Simulation summary

adsorbed MoO2Cl2 on clean TaC(100), 0.78 intact molecules per nm²
functional: r2SCAN+rVV10
net Bader charge of the adsorbate: -1.55 e
ΔΦ_ads: 0.67 eV

gas-phase ligand-exchange intermediate (reactants VCl4 + AlI3, products VCl3I + AlClI2), doublet, with both the old and the new bonds, off the path
functional: r2SCAN-D4//ωB97X-D3(BJ)
remark: not checked against measurements
H_rel (298 K, separated reactants as zero): -35.3 kJ mol⁻¹

SiH3Cl on the Si-terminated tetragonal MoSi2(112) surface at an initial Br coverage of 6.5 atoms/nm², periodic surface cell of 1.24 square nanometres
functional: optB88-vdW//rev-vdW-DF2
remark: the same calculation in rev-vdW-DF2 missed its lab check on clean surfaces; the surface itself rearranges; the layer has a lower arrangement that the search missed
adsorption energy E_ads (negative = bound): -0.46 eV
change in adsorbate binding energy from the clean surface (positive = weakened, negative = strengthened): -0.06 eV

zinc-blende Si0.5Ge0.5, Ag(Si), ordered alloy, total magnetic moment 2 μB for q = -1 and 1 μB for q = -2
functional: DD-r2SCAN
remark: the spin is unsure; such values missed their lab check
reorganization energy in charge state -1, from the optimized geometry of charge state -2: 0.09 eV
SHR in charge state -1, from the geometry of charge state -2: 7.1
effective harmonic phonon energy of the q = -1 potential energy curve in the -1/-2 configuration coordinate diagram: 13 meV
reorganization energy in charge state -2, from the optimized geometry of charge state -1: 0.10 eV
SHR in charge state -2, from the geometry of charge state -1: 8.0
effective harmonic phonon energy of the q = -2 potential energy curve in the -1/-2 configuration coordinate diagram: 13 meV

amorphous indium gallium zinc oxide with an atomic ratio of In:Ga:Zn = 3:1:1, In atom (bonded to 6 O; 2.60 Å from the defect) at interstitial H (charge -1; as a hydroxyl; nearest metals Ga at 2.4 Å, Zn at 2.5 Å, In at 2.6 Å, In at 2.8 Å and In at 2.9 Å)
functional: r2SCAN meta-GGA
remark: not checked against measurements; a learned potential made the glass; it may ionize in a larger cell; metals trap two of the electrons, and in HSE06 such forms are almost never as stable as charge +1; includes a lasting rearrangement of the glass; without the cell's charged background, about 0.2 eV higher per unit of positive charge; with the core hole its sign may differ
initial-state indium 1s core-electron binding energy minus its mean value in the film without defects: -0.10 eV
initial-state indium 1s core-electron binding energy minus that of the same atom without the defect: 0.35 eV

amorphous indium gallium zinc oxide with an atomic ratio of In:Ga:Zn = 5:1:3, In atom (bonded to 6 O; 2.61 Å from the defect) at two interstitial H from a split H2 (charge 0; as one H on metal and a hydroxyl; the metals nearest to either H are Zn at 1.7 Å, Zn at 2.0 Å, In at 2.5 Å, In at 2.6 Å and In at 2.6 Å)
functional: r2SCAN meta-GGA
remark: not checked against measurements; a learned potential made the glass; with the core hole its sign may differ
initial-state indium 1s core-electron binding energy minus its mean value in the film without defects: 0.39 eV
initial-state indium 1s core-electron binding energy minus that of the same atom without the defect: 0.15 eV

amorphous indium gallium zinc oxide with an atomic ratio of In:Ga:Zn = 3:1:2, In atom (with a share of the trapped electrons; neighbours O at 2.15, 2.21, 2.24, 2.28 and 2.40 Å; nearest metal In at 2.78 Å; 2.86 Å from the defect) at interstitial H (charge -1; as a hydroxyl; nearest metals Ga at 2.3 Å, Zn at 2.5 Å, In at 2.6 Å, In at 2.8 Å and Zn at 2.8 Å)
functional: LAK ΔSCF on r2SCAN geometries
remark: not checked against measurements; a learned potential made the glass; it may ionize in a larger cell; metals trap two of the electrons, and in HSE06 such forms are almost never as stable as charge +1; without the cell's charged background, about 0.2 eV higher per unit of positive charge
XPS chemical shift ΔEb of the In 3d level relative to its mean in the defect-free film: -0.58 eV

reaction SiH2I2* → SiHI2* + H* on Si-terminated CoSi2(111) precovered with 2.7 Me-amd per nm², 1.49 nm² cell, Me-amd: N,N'-dimethylacetamidinate
functional: optB88-vdW//rev-vdW-DF2
remark: not checked against measurements; the layer rearranges into a lower form than its reference; the layer rearranges into a higher form than its reference, and a lower one may exist; the layer has a lower arrangement that the search missed
energy change of the surface reaction, each species adsorbed on its own: -0.79 eV

substitutional Al on Ti sites at the (101) twin boundary in C54 TiSi2, 2.49 nm⁻² solute, setting a < b < c
functional: LAK + Landauer transport
remark: the same calculation in r2SCAN missed its lab check on pure metals' clean boundaries; may not be converged
impurity-induced excess boundary resistance (resistance × area): 0.343 fΩ m²
area-specific resistance: 1.31 fΩ m²
average probability of electron reflection: 45.9 %
Landauer conductance per unit area: 0.3506 ×10¹⁵ S/m²

individual nickel atom adsorbed on Mo(110) bearing a (2×1) adlayer of oxygen in threefold-coordinated hollows at half-monolayer coverage, surface reactions not excluded
functional: r2SCAN+rVV10
remark: this method missed its lab check; it reacts with the surface, and a lower structure may well be missing
energy required to remove the adatom from the surface to vacuum as a free atom: 3.62 eV

β-Si3N4(10-10) with 4.5 NH2 and 4.5 NH per nm², in which Br has replaced 1.5 NH2 per nm², reaction NH2(surface) + HBr(g) → Br(surface) + NH3(g), in-plane supercell area: 1.32 nm2
functional: rev-vdW-DF2//r2SCAN+rVV10
remark: not checked against measurements
avg. reaction energy, zero to current coverage: -0.16 eV
mean reaction energy between 0.8 nm⁻² and this coverage: -0.10 eV

a-SiO2 with 2.1 OSiMe3 nm⁻² and 2.1 OH nm⁻², recoil ejection of Si(CH3)3 from the surface, whole Si(CH3)3 group kicked along the outward surface normal, 1 Si–O bond to the surface, group's Si atom 2.09 Å below the topmost atom, 1.45 nm² cell, 0 K
functional: PBEsol on r2SCAN geometries
remark: not checked against measurements; a learned potential made the glass
rigid separation energy of neutral Si(CH3)3 from the surface (no atoms relaxed): 6.15 eV

amorphous In-Ga-Zn oxide (In:Ga:Zn = 4:2:3), hydroxyl's O at interstitial H (charge +1)
functional: r2SCAN with a full core hole
remark: such values missed their lab check; a learned potential made the glass; some sites aren't minima in HSE06; some sites include a lasting rearrangement of the glass
site-to-site variation in the centroid shift of the oxygen K-edge absorption spectrum (1σ, 24 sites): 0.22 eV
defect-induced shift of the O K-edge XANES centroid for the same atom (mean of the 6 sites with 2 In + 1 Zn coordination): 0.99 eV
O K-edge XAS centroid shift versus the same atom in the defect-free cell, averaged over 4 sites with 3 In neighbours: 0.91 eV

rock-salt MgO with 1 Ti and 2 Li on Mg sites in a 16-formula-unit supercell, space group I4/mmm, lowest-energy configuration sampled, fully relaxed at zero pressure
functional: DFT (PBEsol)
remark: not checked against measurements
lowest optical phonon frequency ω(Γ) for the 32-atom cell with no LO-TO correction: 204 1/cm
highest optical phonon frequency at q = 0 (32-atom cell, no non-analytical correction): 652 1/cm

Ru(0001), with a quarter layer of O in hcp hollows (2×2), Cl atom (bonded to W, and to Ru of the surface; one of 2 alike) of intact adsorbed WCl5, coverage 0.99 per nm²
functional: PBEsol ΔSCF on r2SCAN+rVV10 geometries
remark: its lab check passed, but had no case like this
BE(Cl 2p3/2) relative to the Fermi edge with single-line experimental calibration: 198.66 eV

ferroelectric LiNbO3, Pd(Nb)
functional: r2SCAN meta-GGA
nearest-neighbour Pd–O distance, charge state +2: 1.94 Å
Pd off-site displacement, q = +2: 0.19 Å
nearest-neighbour Pd–O distance, charge state +1: 1.92 Å
Pd off-site displacement, q = +1: 0.16 Å
nearest-neighbour Pd–O distance, charge state 0: 1.89 Å
Pd off-site displacement, q = 0: 0.15 Å

gas-phase reaction Ca(dmap)2 + H2O → Ca(OH)(dmap) + Hdmap, dmap: 1-dimethylamino-2-propoxo
functional: PBE0-D3(BJ)
remark: not checked against measurements
reaction entropy ΔSr (298 K, 1 bar): 49 J/(mol K)

low-density a-InGaZnO4 (ρ = 4.75 g/cm³), O vacancy with two H 3.0 Å away (charge +1; as H2; the missing O was bonded to 1 Ga and 2 Zn; the metals nearest to the vacant site are Ga at 1.8 Å, Zn at 2.6 Å, Zn at 2.8 Å, In at 3.1 Å and Ga at 3.7 Å)
functional: HSE06 on r2SCAN geometries
remark: not checked against measurements; a learned potential made the glass; the structure isn't a minimum in HSE06; this form is never the stable one in HSE06
standard deviation of the complete electron paramagnetic resonance line shape from hyperfine coupling to indium, gallium and hydrogen nuclei: 121.3 mT
rms width of the whole ESR spectrum from In, Ga and H hyperfine coupling with the dominant nucleus omitted: 2.6 mT
participation ratio (PR) of the spin density as a fraction of a roughly 170-atom cell: 0.022

wet-etch step in which aqueous F⁻ breaks the Si-Ge bond of the SiGe cluster model SiH2(OH)-GeH3, 3 additional explicit water molecules, 1 M etchant, associative mechanism
functional: PBE0-D3(BJ)/SMD//B3LYP-D4
remark: this method missed its lab check; the change with temperature is unreliable; rough, as its top isn't a saddle; ωB97M-V's barriers for Ge and SiGe are far above those from measured etch rates
log10 of the pseudo-first-order Eyring rate constant per bond in s⁻¹ at 80 °C and 1 mol/L etchant: 5.8

bilayer of boron phosphide on MoSSe (Se-Mo-S from the bottom) sliding from AbA Ba to AbA Cb stacking, stacking listed bottom to top, anions in uppercase, layers strained to a common in-plane lattice constant
functional: optB86b-vdW
remark: not checked against measurements
cell parameter a: 3.218 Å
change in the electrostatic potential rise from the vacuum below to the vacuum above: 157.2 mV
reversible 2D polarisation P⊥ (half the absolute change in perpendicular dipole moment per unit area): 0.696 pC/m

atomic C adsorbed on Si-terminated tetragonal WSi2(112) precovered with 12.1 O per nm², 1.24 nm² cell
functional: rev-vdW-DF2
remark: the surface itself rearranges; the layer rearranges into a higher form than its reference, and a lower one may exist; may include a further rebuilding of the surface
net Bader charge of the adsorbate: -1.68 e
work-function difference between the surface with and without the adsorbate: 0.37 eV
upper end of the adsorbate's harmonic vibrational spectrum: 836 1/cm

ordered Hf0.5Zr0.5O2 (Pc, monoclinic), (La(Zr)–La(Zr)) defect complex, polar orthorhombic phase, Hf and Zr in alternate (001) planes, charge -1, spin 1/2, about C1 symmetry, nucleus: Hf with 7 O at 2.00 to 2.36 Å, 2.08 Å from the atom with the most spin
functional: DD-PBE0 on HSE06 geometries
remark: this charge is never the stable one
Voronoi atomic spin population ρ: -0.011 electrons

fluorinated bixbyite Y2O3(111), with 3.1 bridging F per nm², C atom (in C5HF6O2; bonded to 3 F and C; C-F 1.33 to 1.35 Å, C-C 1.54 Å) of reacted hexafluoroacetylacetone (enol) (split into C5HF6O2 (on Y) and H (on O)), coverage 0.52 per nm²
functional: HSE06 ΔSCF on r2SCAN+rVV10 geometries
remark: not checked against measurements; other products may be lower; less sure, as electrons probably drifted into a level that the hole pulls down
C 1s core-electron binding energy shift (ΔCEBE) relative to isolated Hhfac (C attached to 3 F and C, bonds to non-H atoms of 1.34, 1.34, 1.34 and 1.52 Å): -1.59 eV

Ge(100)-(2×1), with one SH and one H on each dimer, and every SH on the same side of the row, band of the Ge-H stretch of GeH bonded to three Ge (one mode per cell) at the reacting site before the step S-H* + MoO2Cl2 → S-MoO2Cl* + HCl, 1.3 nm² cell
functional: rev-vdW-DF2
remark: not checked against measurements
infrared intensity I⊥ (per cell, field perpendicular to the surface plane): 12 km/mol

IrCp(CO)2 adsorbed on Ir(211) precovered with 7.7 NH per nm², 1.82 nm² cell
functional: rev-vdW-DF2
net Bader charge of the adsorbate: -0.42 e
work-function difference between the surface with and without the adsorbate: 0.35 eV
upper end of the adsorbate's harmonic vibrational spectrum: 3086 1/cm

α-phase Ga2O3 (space group R-3c) with 3.12% of the Ga atoms replaced by Zr (1.3×10²¹ cm⁻³), neutral dopants in a periodic supercell, undoped r2SCAN lattice parameters, without SOC
functional: HSE06 on r2SCAN geometries
remark: not checked against measurements
penetration of the Fermi level into the conduction band: 1.285 eV

monoclinic Ga2O3, (Li(Ga)–Hf(Ga)) defect complex, charge +1, spin 1, on the Ga site with 4 O at a mean 1.84 Å and the Ga site with 6 O at a mean 2.00 Å, about C1 symmetry, nucleus: Li with 4 O at 1.82 to 1.94 Å, part of the defect, 1.94 Å from the atom with the most spin
functional: r2SCAN on HSE06 geometries
a_iso(⁷Li): -3.40 MHz
anisotropic ⁷Li hyperfine constant b (A∥ = a + 2b): -1.41 MHz
⁷Li quadrupolar coupling constant CQ: 0.14 MHz
Voronoi atomic spin population ρ: -0.007 electrons

Mo2C (Pbcn, orthorhombic), Mg(Mo), chemical potentials bounded by the elemental phases or spontaneous vacancy formation, competing compounds not considered
functional: RPBE on r2SCAN geometries
remark: not checked against measurements
defect formation energy of dissolved Mg, Mo-rich chemical potentials, bulk Mg reference: 0.75 eV
defect formation energy of dissolved Mg, C-rich chemical potentials, bulk Mg reference: 0.48 eV

amorphous In-Zn mixed oxide with a molar In-to-Zn ratio of 1:5, O atom (bonded to 4 Zn; 3.85 Å from the defect) at interstitial H (charge -1; as a hydroxyl; nearest metals Zn at 2.3 Å, Zn at 2.5 Å, Zn at 2.5 Å, Zn at 2.5 Å and In at 2.8 Å)
functional: LAK on r2SCAN geometries
remark: such values missed their lab check; a learned potential made the glass; it may ionize in a larger cell; metals trap two of the electrons, and in HSE06 such forms are almost never as stable as charge +1; includes a lasting rearrangement of the glass
¹⁷O QCC (C_Q): -2.75 MHz

short-circuited W(110)/ZrO2(001)/W(110) capacitor with a polar Pca2_1 film, 8 cation planes thick, bcc W strained to fit the film, abrupt single-domain model, polarization counted from cubic fluorite, with 1/2 O removed for each outermost cation at its top interface, polarized away from the top interface
functional: RPBE on r2SCAN+rVV10 geometries
remark: not checked against measurements
Δ(E_CBM − EF) at the top interface relative to the stoichiometric termination: -0.17 eV

polar orthorhombic HfO2 (Pca21, orthorhombic), (N(O)–C(O)) defect complex, charge 0, spin 1/2, on the O site with 4 Hf at a mean 2.18 Å and the O site with 4 Hf at a mean 2.18 Å, about C1 symmetry, nucleus: Hf with 6 O at 2.02 to 2.22 Å and 1 N at 2.41 Å, 3.62 Å from the atom with the most spin
functional: DD-PBE0 on HSE06 geometries
remark: the electron may be partly the host's own
Voronoi atomic spin population ρ: 0.024 electrons

wet-etch step in which aqueous F⁻ breaks the Ta-O bond of the Ta2O5 cluster model TaO(OH)2-OTaO(OH)2, extra explicit waters: 2, etchant: 1 M, path: new group binds to the metal first
functional: ωB97M-V/C-PCM//B3LYP-D4
remark: this method missed its lab check; in ωB97M-V/SMD it lies below a neighboring minimum, so is no barrier from that side; includes the metal's uptake of water; the metal may hold too few waters; forms with a further bridge, which can be much lower, were left out
relative free energy of TS2 at 25 °C (Ta-O cleavage, separated reactants taken as zero): -93.5 kJ mol⁻¹